DFT results

[rev-vdW-DF2] CH3NH2* dissociation into CH3* + NH2* on ScSi(010) with a mixed Sc/Si termination (c < a < b) (remark: not checked against measurements): energy of reaction with all species adsorbed separately = -1.12 eV
[rev-vdW-DF2//r2SCAN+rVV10] GaAs(110), with one OH on each top Ga and one H on each top As, etch step *Ga + *AsH + HF(g) + NH3(g) → *Ga-F + *AsH-H + NH3(g) (HF splitting its H-F bond over Ga and AsH, with NH3 as the proton's relay), 1.35 nm² cell (remark: not checked against measurements; a better way to the gas may need less; other bonds change too; the surface is metastable, as it has a lower form): effective activation energy Ea,eff (largest uphill climb from any state to a later one, desorption included) = 2.20 eV
[DFT (r2SCAN)] a-In-Ga-O (cation ratio In:Ga = 1:1), O atom (bonded to 3 Ga; 3.86 Å from the defect) at an O vacancy (charge 0; the missing O was bonded to 2 In and 2 Ga; nearest metals In at 2.0 Å, Ga at 2.0 Å, Ga at 2.4 Å, In at 2.9 Å and In at 3.4 Å) (remark: such values missed their lab check; a learned potential made the glass): ¹⁷O quadrupole coupling C_Q (eQV_zz/h) = 4.93 MHz, quadrupole asymmetry parameter η = 0.20
[LAK on r2SCAN geometries] amorphous multicomponent oxide with In, Ga and Zn cations in a mole ratio of 2:3:1, O atom (bonded to 1 In and 2 Ga; 2.98 Å from the defect) at an O vacancy (charge 0; the missing O was bonded to 1 In and 2 Ga; nearest metals Ga at 1.7 Å, Ga at 1.8 Å, In at 2.6 Å, In at 3.2 Å and Zn at 3.5 Å) (remark: such values missed their lab check; a learned potential made the glass): ¹⁷O quadrupole coupling C_Q (eQV_zz/h) = 3.90 MHz